Computed values

With r²SCAN+rVV10, we obtain for CoS$_{6}$F$_{2}$ (space group P$\bar{1}$) an energy separation to the next valence band of the same spin of 0.14 eV.
With r2SCAN, we obtain for Ca$_{2}$PtPuO$_{6}$ (space group C2/m) an energy separation to the next valence band of the same spin of 0.12 eV.
Calculations on RbMnIBr2 (space group P21/m) with r²SCAN+U+rVV10 yield an energy separation to the next valence band of the same spin of 0.01 eV.
With r²SCAN+U, we obtain for FrFe(SO$_{4}$)$_{2}$ (space group P$\bar{3}$) an energy separation to the next valence band of the same spin of 0.00 eV.
Calculations on Sr$_{4}$GaRuO$_{8}$ (space group Cmmm) with r2SCAN yield an energy separation to the next valence band of the same spin of 0.00 eV.
With r2SCAN, we obtain for CsOs(PO4)2 (space group P-3) an energy separation to the next valence band of the same spin of 0.34 eV.
Calculations on RbBa$_{2}$Ni$_{2}$F$_{9}$ (space group R3m) with r²SCAN+U yield an energy separation to the next valence band of the same spin of 0.00 eV and an absolute VBM↑–VBM↓ separation of 0.04 eV.
Calculations on NaEuCr$_{2}$O$_{8}$ (space group I$\bar{4}$m2) with r2SCAN yield an energy separation to the next valence band of the same spin of 0.01 eV.